Calculated properties

Compound & Space group & System & Theory & Remark & Result \\
\hline
diamond-cubic Ge & Fd-3m & Zn migration by the interstitial mechanism, path: the lowest for long-range travel, charge +2 & DFT-PBEsol & the same calculation in r2SCAN missed its lab check & lowest principal component of the activation elastic dipole tensor, transition state minus the orientation average of the ground state (positive if the crystal expands) 0.6 eV; middle eigenvalue of ΔP = P$_{saddle}$ − ⟨P$_{ground}$ state⟩, with ⟨ ⟩ the average over orientations (positive for lattice expansion) 2.1 eV; maximum eigenvalue of the elastic dipole difference P$_{saddle}$ − ⟨P$_{gs}$⟩, with ⟨ ⟩ the average over orientations (positive = expansive) 2.1 eV \\
amorphous oxide with a metal composition of In:Ga:Zn = 5:1:3 & - & In atom (neighbours O at 2.10, 2.11, 2.12, 2.12 and 2.17 Å; nearest metal In at 3.03 Å), defect-free quenched configuration #2 & DFT-r2SCAN & not checked against measurements; a learned potential made the glass & In 1s BE shift (initial state only) vs. mean In BE of the defect-free film -0.03 eV \\
bare a-Al$_{2}$O$_{3}$ & - & surface O atom (bonded to 2 Al, and to O of the adsorbate; level with the adsorbate-free surface's top heavy atom) beside adsorbed atomic O, at a coverage of 0.90/nm² & r2SCAN on r2SCAN+rVV10 geometries & one small patch, and a learned potential made the glass & ground-state Bader charge of O -0.96 e \\
Si3H8 adsorbed on Ni-terminated δ-Ni2Si(100) (axes b < a < c) & - & - & detailed balance with unit sticking on r2SCAN+rVV10//rev-vdW-DF2 & the same calculation in rev-vdW-DF2 missed its lab check on binding energies; an adsorbate has partly split & log10 of the rate constant for desorption in s⁻¹ at 200 °C -22.9; log10 of the rate constant for desorption in s⁻¹ at 300 °C -15.6; log10 of the rate constant for desorption in s⁻¹ at 400 °C -10.5 \\
ordered Hf$_{0.5}$Zr$_{0.5}$O$_{2}$ & Pc & defect pair of interstitial hydrogen and an aluminum-on-zirconium substitution, polar orthorhombic phase, Hf and Zr in alternate (001) planes, charge -2, atom: Al with 6 O at 1.91 to 2.07 Å, part of the defect & r2SCAN ΔSCF & such values missed their lab check, which had only other elements & Al 2p BE shift referenced to the aluminum-on-hafnium defect with charge -1 -0.10 eV; initial-state component of the Al 2p XPS chemical shift, referenced to aluminum substituting for hafnium in the -1 charge state -0.10 eV; final-state relaxation contribution to the Al 2p BE shift (reference: Al on the Hf sublattice at charge -1) 0.00 eV \\
Si(100)-(2×1), with one H on each dimer atom & - & etch step (*Si)2(*SiH)Si(OH) + H2O(g) → (*Si)2Si(OH)2 + *SiH2 (H2O breaking the Si-Si dimer bond), 1.18 nm² cell & ωB97M-V//r2SCAN+rVV10 & r2SCAN+rVV10 missed its lab check on barriers & intrinsic activation energy (relative to the adsorbed reactant) 1.34 eV; E$_{TS}$ relative to the separated reactants 0.92 eV; backward reaction barrier 2.15 eV \\
an isolated pair of neutral C and Nb atoms & - & lowest electronic state found, classical scattering by the repulsive part of the potential, Nb striking C at rest, by laboratory energy & scalar-relativistic r2SCAN & not checked against measurements & stopping cross section due to elastic nuclear collisions at 874 eV 428 eV Å²; stopping cross section due to elastic nuclear collisions at 2621 eV 767 eV Å²; stopping cross section due to elastic nuclear collisions at 8735 eV 1190 eV Å²; stopping cross section due to elastic nuclear collisions at 26205 eV 1560 eV Å² \\
bixbyite In$_{2}$O$_{3}$ & Ia$\bar{3}$ & defect pair of interstitial fluorine and a germanium-on-indium substitution, charge state 0, at the In site with 6 O neighbors at 2.18 Å & DFT-r2SCAN & - & Q_O (Bader, single atom at r = 3.0 Å from the defect centre) -1.29 e; Q_O (Bader, single atom at r = 3.3 Å from the defect centre) -1.29 e; Q_In (Bader, single atom at r = 3.5 Å from the defect centre) 1.96 e; Q_O (Bader, single atom at r = 3.7 Å from the defect centre) -1.28 e; Q_O (Bader, single atom at r = 3.9 Å from the defect centre) -1.29 e; Q_O (Bader, single atom at r = 4.0 Å from the defect centre) -1.27 e \\
solid Zr(C8H16NO)4 (C8H16NO has SMILES CC(C)N=C([O-])C(C)(C)C) & - & molecular crystal, space group Cc, 2 formula units per primitive cell & rev-vdW-DF2 & - & Zr-O bond length (avg.) 2.219 Å; Zr-N bond length (avg.) 2.314 Å; minimum intermolecular H–H distance 2.21 Å; shortest intermolecular d(C···H) 2.84 Å; minimum intermolecular C–C distance 3.50 Å \\
a-SiC:H with 42 at.% H (modeled as Si$_{40}$C$_{44}$H$_{60}$) & - & one HF molecule, guest stationary in the most stable position of one cell, its centre 2.38 Å from the nearest atom of the empty glass, nearest guest–host pair H–C at 1.79 Å & r2SCAN+rVV10 & the glass is a bond-switching model & harmonic vibrational frequency of the guest's highest mode with the glass atoms frozen 3130 cm⁻¹; 2nd highest guest harmonic frequency in the frozen-host approximation 770 cm⁻¹; 3rd highest harmonic frequency from the guest-only partial Hessian 720 cm⁻¹; 4th highest harmonic eigenfrequency of the guest with the glass immobilised 210 cm⁻¹; 5th highest harmonic eigenfrequency of the guest with the glass immobilised 120 cm⁻¹; 6th highest harmonic eigenfrequency of the guest with the glass immobilised 80 cm⁻¹ \\
Si2H6 adsorbed on hydroxylated bixbyite Y2O3(111), with 3.1 bridging OH per nm² & - & coverage 0.52 per nm², intact & rev-vdW-DF2//r2SCAN+rVV10 & not checked against measurements & E$_{slab}$+ads − E$_{slab}$ − E$_{ads}$,free -0.88 eV \\
third intermediate in the aqueous cleavage of the Si-N bond of Si(NH2)2-NH in the ring Si(NH2)2NH(SiH2NH)2 (a cluster model of silicon nitride) by water (helped by H3PO4) & - & 3 further explicit waters, etchant at 1 mol/L, associative path; at this point: adduct & B3LYP-D4/C-PCM & - & length of the Si–N bond to the leaving group 1.934 Å; d(Si–O) of the new bond 1.634 Å; angle of the new bond relative to the bond to the leaving group 94 ° \\
gas-phase dissociative electron attachment e⁻ + TiF4(NHMe2) → TiF4⁻ + HNMe2 & - & - & ωB97M-V//ωB97X-D3(BJ) & not checked against measurements & E$_{th}$ (thermochemical, 0 K) -0.81 eV \\
F dopant at the O site of amorphous In-Zn-O with cation ratio In:Zn = 1:1 & - & threefold O site in the pristine host with Zn at 1.95 Å and In at 2.05 and 2.11 Å, E$_{F}$ = E$_{C}$, ½F$_{2}$ and ½O$_{2}$ as references & DFT-HSE06 & a learned potential made the glass; not checked against measurements; one site in one model & energy of formation for charge state +1 -1.35 eV \\
silylated α-cristobalite SiO$_{2}$(101) (OSiMe3 coverage 2.4 nm⁻², OH coverage 2.4 nm⁻²) & - & band of the Si-O stretch of OH bonded to Si (mixed with the motion of the slab's own bonds; 4 modes per cell), 1.6 nm² per periodic cell & DFT-PBEsol & not checked against measurements; one of several forms of this termination & absolute IR intensity A per cell (E-field perpendicular to the surface) 40 km/mol \\
the reaction HI* → H* + I* on Ru(0001) precovered with 5.9 I per nm² & - & 1.02 nm² cell & r2SCAN+rVV10//rev-vdW-DF2 & the same calculation in rev-vdW-DF2 missed its lab check on clean surfaces' barriers; the clean surface's value is doubtful; the saddle is mainly another motion than the bond's breaking & ΔΔE_TS (covered − clean, each vs. gas phase) 0.21 eV \\
monoclinic ZrO2 & P21/c & interstitial Sn, in the lowest form on its migration path & DFT-HSE06 & a rival form or path lies close; not checked against measurements & minimum principal component of the elastic dipole tensor for q = 0 (positive = expansive) 11.8 eV; P$_{2}$ (q = 0), elastic dipole tensor eigenvalue with P$_{1}$ ≤ P$_{2}$ ≤ P$_{3}$ (positive for expansion) 28.0 eV; highest principal component of the elastic dipole tensor, P$_{max}$ (charge state 0, positive for expansion of the host) 31.4 eV \\
the gas-phase reaction CH3NH2 → CH2NH + H2 & - & - & r2SCAN-D4//PBE0-D3(BJ) & not checked against measurements & reaction enthalpy at 298 K 117.8 kJ mol⁻¹ \\
Hf$_{0.5}$Zr$_{0.5}$O$_{2}$ (polar orthorhombic, No. 29) doped with Al and Ta on 6.25% and 6.25% of the cation sites respectively & - & fully relaxed, single Hf$_{14}$Zr$_{14}$Al$_{2}$Ta$_{2}$O$_{64}$ SQS & r2SCAN+rVV10 & not checked against measurements & bulk modulus K (VRH) 202 GPa; Hill-averaged shear modulus 106 GPa \\
AlH(acac) on Al/Co-terminated CoAl(110) & - & acac: acetylacetonate & r2SCAN+rVV10//rev-vdW-DF2 & the same calculation in rev-vdW-DF2 missed its lab check; the slab's lower magnetic state isn't used & reaction energy to form it from solid aluminum and gaseous CH$_{4}$, H$_{2}$O and H$_{2}$ 1.69 eV \\
brookite TiO$_{2}$:Ge (3 Ge_Ti in 8 f.u.) & - & quasi-random site occupation (one cell), zero-stress geometry & r2SCAN+rVV10 & this method missed its lab check; these methods wrongly put other TiO2 phases below rutile; the brookite cell's phonons weren't tested & total energy with respect to the rutile phase 36.0 meV per formula unit \\
*C$_{2}$H$_{2}$ → *CHC + *H on the Si/Ti-terminated Ti$_{5}$Si$_{3}$(0001) facet & - & - & RPBE//rev-vdW-DF2 & its magnetic state may differ from rev-vdW-DF2's; the program warned about an electronic state; the barrier may be too low, as DFT didn't follow the whole path & intrinsic activation energy of the surface step, from the adsorbed reactant 1.12 eV \\
neutral loss of CO on electron ionization of gaseous Ni(C$_{2}$H$_{4}$)(CO) (products: Ni(C$_{2}$H$_{4}$)⁺ + CO + 2 e⁻) & - & - & CCSD(T)//ωB97X-D3(BJ) & not checked against measurements; some of this molecule's thresholds have a large triples correction & E$_{th}$ (thermochemical, 0 K) 9.04 eV \\
BaRhGe$_{3}$ & I4mm & r2SCAN-relaxed structure & DFT-HSE06 & - & average Fermi velocity 7.48 ×10⁵ m/s \\